Zr2HfNbSe8 in C2/m, (100)-plane biaxial strain: -1% | HSE06 | calculated E_gap: 0.0 eV
BaGeO3 in R-3, +1% biaxial strain in the (11-20) plane, other dimensions held | PBEsol | calculated E_gap: 3.3 eV
AgCd2TlSe4 in I-42m | HSE06 | calculated E_gap: 0.7 eV
SrLaAgCu in F-43m | HSEsol | calculated E_gap: 0.0 eV
MgSc3Cu2 in P4/mmm | AM05 | calculated E_gap: 0.0 eV
MgPd2 in Fd-3m | HSE06 | calculated E_gap: 0.0 eV
PdP2 in C2/c, uniaxial [001] strain of -2.4%, laterally clamped | GLLB-SC | calculated E_gap: 1.0 eV [observed: unstrained PdP2 (C2/c): band gap 0.65 eV]
Rb2TiBr2Cl4 in I4/mmm | r2SCAN+D3(BJ) | calculated E_gap: 2.0 eV